Q: What does PBEsol on HSE06 geometries give for the Zr self-interstitial in monoclinic zirconium oxide in #14 (charge -1, spin 1/2, about C1 symmetry, nucleus: Zr with 7 O at 2.14 to 2.31 Å and 1 Zr at 2.67 Å, with the most spin)?
A: The net unpaired spin inside the atomic Voronoi polyhedron is 0.218 electrons.

Q: What does r2SCAN on HSE06 geometries give for In at a substitutional site paired with B at a substitutional site in elemental silicon (Si) (charge -1, spin 1/2, about C3v symmetry, nucleus: Si with 1 B at 2.04 Å and 3 Si at 2.39 Å, 2.04 Å from the atom with the most spin, mean of 3 alike)?
A: The net unpaired spin inside the atomic Voronoi polyhedron is 0.010 electrons.

Task: estimate the r2SCAN on HSE06 geometries result for a Si vacancy paired with an O-for-C substitution in 4H-carborundum (4H polytype, charge +1, spin 3/2, on the hexagonal site of C and the quasi-cubic site of Si, about Cs symmetry, nucleus: C with 4 Si at 1.88 to 1.90 Å, 2.9 Å from the atom with the most spin, mean of 4 alike) (remark: a state with opposed spins is lower; not HSE06's ground state).
Answer: net unpaired spin inside the atomic Voronoi polyhedron 0.047 electrons

Q: What does DD-PBE0 on HSE06 geometries give for a N vacancy paired with a Mg-for-Si substitution in β-trisilicon tetranitride (charge -2, spin 1/2, on the N site with 3 Si at a mean 1.73 Å, about Cs symmetry, nucleus: Si with 3 N at 1.77 to 1.78 Å, 2.95 Å from the atom with the most spin)?
A: The net unpaired spin inside the atomic Voronoi polyhedron is 0.284 electrons.

Q: What does DFT-HSE06 give for a Cu-for-Si substitution in zinc blende Si$_{0.5}$Ge$_{0.5}$ (an ordered alloy, charge 0, spin 1/2, about Cs symmetry, nucleus: Ge with 4 Si at 2.40 to 2.41 Å, 3.95 Å from the atom with the most spin) (remark: not the lowest state that a search found; not HSE06's ground state; probably depends on the cell's size; a mean over unlike nuclei or directions; sensitive to the k-mesh)?
A: The net unpaired spin inside the atomic Voronoi polyhedron is 0.032 electrons, the atomic s spin population ρ$_{s}$ (PAW sphere) is 0.002 electrons, the spin-up minus spin-down p occupation in the atom's PAW sphere is 0.019 electrons and the d-projected spin magnetization within the atom's PAW sphere is 0.001 electrons.

Q: What does DFT-HSE06 give for a La-for-Hf substitution in baddeleyite-type hafnium dioxide (charge +2, spin 3/2, about C1 symmetry, nucleus: Hf with 7 O at 2.00 to 2.31 Å, 6.61 Å from the atom with the most spin) (remark: a lower, rearranged state exists)?
A: The net unpaired spin inside the atomic Voronoi polyhedron is -0.013 electrons, the atomic s spin population ρ$_{s}$ (PAW sphere) is -0.001 electrons and the d-projected spin magnetization within the atom's PAW sphere is -0.013 electrons.

Task: estimate the DD-PBE0 on HSE06 geometries result for an Al-for-Si substitution in zircon-type hafnium orthosilicate (charge 0, spin 1/2, about Cs symmetry, nucleus: Si with 4 O at 1.62 to 1.63 Å, 3.29 Å from the atom with the most spin) (remark: a lower, rearranged state exists).
Answer: net unpaired spin inside the atomic Voronoi polyhedron -0.001 electrons

Q: What does r2SCAN on HSE06 geometries give for a Cu-for-Si substitution in alpha-quartz silicon dioxide (charge -1, spin 1, about C2 symmetry, nucleus: Si with 4 O at 1.59 to 1.63 Å, 3.11 Å from the atom with the most spin, mean of 2 alike)?
A: The net unpaired spin inside the atomic Voronoi polyhedron is 0.008 electrons.

Task: estimate the DFT-HSE06 result for Ti on Si's site in Si2N2O in Cmc21 (charge -1, spin 1/2, about C1 symmetry, nucleus: Si with 1 O at 1.63 Å and 3 N at 1.67 to 1.74 Å, 3.23 Å from the atom with the most spin).
Answer: net unpaired spin inside the atomic Voronoi polyhedron 0.006 electrons, atomic s spin population ρ$_{s}$ (PAW sphere) 0.003 electrons, spin-up minus spin-down p occupation in the atom's PAW sphere 0.003 electrons and d-projected spin magnetization within the atom's PAW sphere 0.001 electrons

Task: estimate the PBEsol on HSE06 geometries result for the P self-interstitial in indium(III) phosphide (InP) (charge 0, spin 1/2, about Cs symmetry, nucleus: In with 4 P at 2.45 to 2.60 Å, 2.45 Å from the atom with the most spin).
Answer: net unpaired spin inside the atomic Voronoi polyhedron 0.011 electrons

Q: What does r2SCAN on HSE06 geometries give for interstitial N in C in Fd-3m (charge 0, spin 1/2, about C2v symmetry, nucleus: C with 4 C at 1.56 to 1.60 Å, 2.54 Å from the atom with the most spin, mean of 2 alike)?
A: The net unpaired spin inside the atomic Voronoi polyhedron is 0.007 electrons.